First-principles data

crystal, case, functional, remark, result
the reaction Si3H8* → SiH3SiH2* + SiH3* on Co/Si-terminated CoSi(100) precovered with 1.3 iPr-amd per nm², "1.56 nm² cell, iPr-amd: N,N'-diisopropylacetamidinate", rev-vdW-DF2, -, "dTS(Si–Si) of the breaking bond 3.57 angstrom; imaginary frequency of the transition state (magnitude, rigid slab) 133 cm^-1; Bader charge on the adsorbate in the transition state (net) -0.07 e; ZPE correction to the forward barrier -0.01 eV"
"Si2H6* dissociation to 2 SiH3* on the Si termination of Mo3Si(110), precovered with 7.4 Br per nm²", 1.35 nm² of surface per periodic cell, rev-vdW-DF2, "the saddle has no imaginary mode on a rigid slab; the layer rearranges into a higher form than its reference, and a lower one may exist; the saddle is mainly another motion than the bond's breaking", dTS(Si–Si) of the breaking bond 3.42 angstrom; Bader charge on the adsorbate in the transition state (net) -0.18 e; ZPE correction to the forward barrier 0.02 eV